crystal, system, functional, remark, principal ⁴⁵Sc hyperfine value (smallest in size) [MHz], principal ⁴⁵Sc hyperfine value (middle in size) [MHz], principal ⁴⁵Sc hyperfine value (largest in size) [MHz], core-polarization part of the isotropic ⁴⁵Sc hyperfine coupling [MHz]
ferroelectric orthorhombic HfO2, "Ta-Sc pair (Ta_{Hf}–Sc_{Hf}), charge -1, spin 1/2, about C1 symmetry, nucleus: Sc with 7 O at 2.12 to 2.34 Å, part of the defect, 3.67 Å from the atom with the most spin", HSE06 hybrid DFT, transition-metal guests' couplings missed their lab check; the electron may be partly the host's own, 0.04, -0.06, 1.20, -0.22